Calculated properties

r²SCAN+rVV10 gives bismuth thiophosphate (BiPS₄) in Ibca an average electron effective mass of 0.49 m0.
DFT-r2SCAN predicts that F₁₂Fr₂LiRh₃ in R3̄m has an average electron effective mass of 6.10 m0.
r²SCAN+rVV10 predicts that C₁₀H₂₀N₂O₃ in P1 has an average electron effective mass of 6.80 m0.
r²SCAN+rVV10 predicts that C₁₈H₁₄O in P2₁ has an average electron effective mass of 4.90 m0.
r²SCAN+U gives manganese(IV) selenite (Mn(SeO₃)₂) in P2₁/c an average electron effective mass of 1.40 m0.
DFT-r2SCAN predicts that La₃O₂₁Ru₃Sr₈ in P1 has an average electron effective mass of 26.00 m0.
r²SCAN+rVV10 gives Cs₄NdPm₃Se₈ in R3̄m an average electron effective mass of 0.49 m0.
r²SCAN+rVV10 predicts that Tl2HfO3 in P21/m has an average electron effective mass of 0.30 m0.
DFT-r2SCAN predicts that Cu₃Te₃Y in Pnnm has an average electron effective mass of 0.53 m0.
r²SCAN+U predicts that F₉Mn₂NiTl₃ in P3̄m1 has an average electron effective mass of 0.71 m0.
r²SCAN+rVV10 predicts that Ag2HgCl4 in I-4 has an average electron effective mass of 0.33 m0.
r²SCAN+rVV10 gives AgBr₄NaRb₂ in Imma an average electron effective mass of 0.35 m0.
DFT-r2SCAN gives Na2PdS8O26 in P21/c an average electron effective mass of 45.00 m0.
DFT-r2SCAN predicts that H₂Mg₃Mo₂O₁₀ in P2₁/c has an average electron effective mass of 14.00 m0.
r²SCAN+rVV10 gives AsF₁₀Nb in P1̄ an average electron effective mass of 11.00 m0.
DFT-r2SCAN gives ZnSiF6 in P-31c an average electron effective mass of 0.58 m0.
r²SCAN+U predicts that F₂O₄V₃ in Pmn2₁ has an average electron effective mass of 6.70 m0.
r²SCAN+rVV10 predicts that C4H10O in P1 has an average electron effective mass of 2.30 m0.
r²SCAN+U predicts that CaCr₃O₁₄P₄ in P2₁/c has an average electron effective mass of 21.00 m0.
r²SCAN+rVV10 gives AcNpRb₂Te₄ in P2/m an average electron effective mass of 0.80 m0.
r²SCAN+U predicts that Mg₃MnO₄ in I4/mmm has an average electron effective mass of 0.36 m0.
DFT-r2SCAN gives Rb2Zn2OS2 in C2/m an average electron effective mass of 0.29 m0.
DFT-r2SCAN gives Al₂GaN₃ in Cm an average electron effective mass of 0.28 m0.
DFT-r2SCAN gives H₅Na₃Rb₂ in C2/m an average electron effective mass of 0.58 m0.